With PBEsol, we obtain for Na3ReO4 [Imm2] a formation energy of -1.54 eV per atom. With PBEsol, we obtain for c-BN a formation energy of -1.39 eV per atom. Experimentally, BN (F-43m) has a formation enthalpy of -266.1 kJ/mol (cubic (c-BN), 298 K). Calculations on trigonal Zr3Si5C8 [#156] with r2SCAN yield a formation energy of -0.14 eV per atom. With optB88-vdW, we obtain for tetragonal MgHfNbAg [#99] (remark: doubtful: it includes the strain energy of another functional's geometry) a formation energy of 0.01 eV per atom. With vdW-DF3-opt2, we obtain for MgTaRuPt [F-43m] a formation energy of -0.45 eV per atom. With OFR2, we obtain for cubic PtFe15 [#221] (remark: doubtful: it includes the strain energy of another functional's geometry) a formation energy of -0.02 eV per atom. Calculations on tetragonal URuGa5 [#123] with r2SCAN (remark: not the ground state; doubtful) yield a formation energy of -0.42 eV per atom. With SCAN+rVV10, we obtain for orthorhombic Hf2GaSi2 [#71] (remark: doubtful: it includes the strain energy of another functional's geometry) a formation energy of -0.59 eV per atom. Calculations on orthorhombic YTaN2O [#69] with HSE06 yield a formation energy of -2.03 eV per atom. Calculations on orthorhombic CsPbBr3 with SevenNet-0 (machine-learned potential) yield a formation energy of -1.44 eV per atom. With SOGGA, we obtain for monoclinic Pb2TeSe6 [#12] (remark: doubtful: it includes the strain energy of another functional's geometry) a formation energy of -0.11 eV per atom. Calculations on YbRuSe3 [Pnma] with HSE06 (remark: doubtful: it includes the strain energy of another functional's geometry) yield a formation energy of -0.82 eV per atom. Calculations on monoclinic Sn2ReS3Se3 [#8] with rev-vdW-DF2 (remark: doubtful: it includes the strain energy of another functional's geometry) yield a formation energy of -0.12 eV per atom. Calculations on monoclinic Fe2MoTe6 [#12] with SevenNet-0 (machine-learned potential) (remark: doubtful: it includes the strain energy of another functional's geometry) yield a formation energy of -0.17 eV per atom. With r2SCAN, we obtain for tetragonal CoRuNi2Si4 [#99] (remark: doubtful: it includes the strain energy of another functional's geometry) a formation energy of -0.42 eV per atom. With r2SCAN, we obtain for orthorhombic CaYAg2Ga4 [#38] a formation energy of -0.47 eV per atom. With WC, we obtain for tetragonal K5AgO2Se [#123] a formation energy of -1.16 eV per atom. With HSE06, we obtain for Mn6FeGaC2 [Fm-3m] (remark: doubtful: it includes the strain energy of another functional's geometry) a formation energy of 0.33 eV per atom. With HSE06, we obtain for rhombohedral In7P4As3 [#160] (43% unlike-species pairs, R3m ordering) a formation energy of -0.34 eV per atom. Calculations on Ru2PdNi3GeSi2 [Amm2] (Amm2 order with 33% unlike pairs) with PET-OMat-S (machine-learned potential) yield a formation energy of -0.44 eV per atom. Calculations on Ba2CoCuN2 [Pmmm] with r2SCAN (remark: doubtful) yield a formation energy of -0.46 eV per atom. Calculations on Pd5CdSb [P4/mmm] with PET-OMAD-S (machine-learned potential) yield a formation energy of -0.37 eV per atom. With PBEsol, we obtain for orthorhombic NbVN2 [#25] a formation energy of -1.32 eV per atom. With HSE06, we obtain for rhombohedral PtB [#166] (remark: doubtful: it includes the strain energy of another functional's geometry) a formation energy of -0.27 eV per atom. Calculations on triclinic Ag2B2SSe3 [#1] (42% unlike-species pairs, P1 ordering) with r2SCAN yield a formation energy of -0.18 eV per atom. With LDA, we obtain for monoclinic BaCdTiSe4 [#11] (remark: doubtful: it includes the strain energy of another functional's geometry) a formation energy of -1.09 eV per atom. Calculations on cubic NaAg3HfTe4 [#215] with HSE06 (remark: doubtful: it includes the strain energy of another functional's geometry) yield a formation energy of -0.64 eV per atom. Calculations on rhombohedral InGa3S4 [#160] with r2SCAN+D3(BJ) yield a formation energy of -0.77 eV per atom. With HSE06, we obtain for KNaSrCaI6 [R3] a formation energy of -1.76 eV per atom. Calculations on tetragonal PtLi8 [#139] with PET-OMat-S (machine-learned potential) yield a formation energy of -0.19 eV per atom. With r2SCAN, we obtain for orthorhombic Au2GaPb2 [#36] a formation energy of -0.08 eV per atom. Calculations on hexagonal Cu3Sn [#194] with PBEsol yield a formation energy of -0.03 eV per atom. Measurements on Cu3Sn (ε) find a formation enthalpy of -30 kJ/mol.